First-principles data

Ta4C (#141) by r²SCAN => DOS near EF (about ±0.2 eV) 0.468 states/eV per atom
YNi2In (#194) by GGA-PBEsol => DOS near EF (about ±0.2 eV) 0.701 states/eV per atom, shear modulus (VRH average) 40.29 GPa, Hill-averaged Young's modulus 107.4 GPa, elastic stiffness constant C11 173.8 GPa, elastic stiffness constant C12 102.0 GPa, elastic stiffness constant C13 75.76 GPa
LuNi4In (#216) by AM05 => DOS near EF (about ±0.2 eV) 0.763 states/eV per atom
Mg2TiTaN4 (#10) by r²SCAN => DOS near EF (about ±0.2 eV) 0.245 states/eV per atom
ZrTiAg (#123) by GGA-PBEsol => DOS near EF (about ±0.2 eV) 0.663 states/eV per atom, shear modulus (VRH average) 40.58 GPa, Hill-averaged Young's modulus 109.1 GPa, elastic stiffness constant C11 174.6 GPa, elastic stiffness constant C12 59.37 GPa, elastic stiffness constant C13 111.0 GPa
Zr3Sn (#194) by HSEsol => DOS near EF (about ±0.2 eV) 0.690 states/eV per atom
inverse Heusler Fe2CoSi (F-43m), +1.5% biaxial strain in the (001) plane by r²SCAN => DOS near EF (about ±0.2 eV) 0.534 states/eV per atom, mean magnitude of the group velocity on the Fermi surface 3.982 10⁵ m/s, DOS spin polarization near EF -15.87 %, largest on-site spin moment 2.836 Bohr magnetons, energy difference ΔE with respect to the unstrained lattice 3.327 meV per atom, mean biaxial stress (tension positive) 3.438 GPa
VPt3 (Pm-3m), -1.5% uniaxial strain along [001] by GAM => DOS near EF (about ±0.2 eV) 1.222 states/eV per atom, DOS spin polarization near EF 75.38 %, largest on-site spin moment 1.578 Bohr magnetons, energy difference ΔE with respect to the unstrained lattice 2.145 meV per atom, uniaxial tensile stress (negative in compression) -2.765 GPa; vs experimental value: unstrained VPt3 (phase not stated): ordered moment = 1 μB (for V, 1.7 K, atomically ordered)
PdNi2Sn (#123) by DFT-LDA (remark: doubtful: the average over energy may be far from the value at the Fermi level itself, and can even change the other way) => DOS near EF (about ±0.2 eV) 0.555 states/eV per atom
Pt3Pd2 (P-3m1), on the lattice of Pt3Au2 by r²SCAN => DOS near EF (about ±0.2 eV) 1.853 states/eV per atom
Fe3PdO (#221), lattice parameters set to Fe3PdN values by rVV10 => DOS near EF (about ±0.2 eV) 0.886 states/eV per atom, DOS spin polarization near EF -81.81 %, largest on-site spin moment 2.559 Bohr magnetons
Ta2NbSi2 (#127) by r²SCAN => DOS near EF (about ±0.2 eV) 0.563 states/eV per atom
CuAg (#59) by r2SCAN+SOC => DOS near EF (about ±0.2 eV) 0.283 states/eV per atom, mean magnitude of the group velocity on the Fermi surface 10.33 10⁵ m/s, shear modulus (VRH average) 29.61 GPa, Hill-averaged Young's modulus 82.26 GPa, isotropic Poisson ratio (VRH) 0.389, longitudinal sound velocity vl (polycrystalline) 4.087 km s⁻¹
ZrZnSn2 (P4/mmm), on the lattice of ZrZnAl2 by GGA-PBEsol => DOS near EF (about ±0.2 eV) 0.455 states/eV per atom, mean magnitude of the group velocity on the Fermi surface 6.999 10⁵ m/s
MnNiPdSe6 (P312) by DFT-LDA (remark: not the ground state) => DOS near EF (about ±0.2 eV) 0.436 states/eV per atom, DOS spin polarization near EF -4.33 %, largest on-site spin moment 2.766 Bohr magnetons
Ta3Tl (#123), 4.5 GPa by r2SCAN+rVV10+SOC => DOS near EF (about ±0.2 eV) 0.489 states/eV per atom, mean magnitude of the group velocity on the Fermi surface 3.760 10⁵ m/s